Calculated properties

Q: What does r²SCAN give for Sc2Ge (Pnma, #62)?
A: The formation enthalpy is -0.74 eV per atom.

Task: estimate the r²SCAN result for Ca2Pd2Pb (Fdd2, #43) (NSP calculation).
Answer: formation enthalpy -0.70 eV per atom

Q: What does HSE give for Ba5PbMo4O18 (C2)?
A: The formation enthalpy is -2.41 eV per atom.

Task: estimate the r²SCAN+rVV10 result for ordered Mg0.25Cd0.75Se (P-43m, #215).
Answer: formation enthalpy -0.91 eV per atom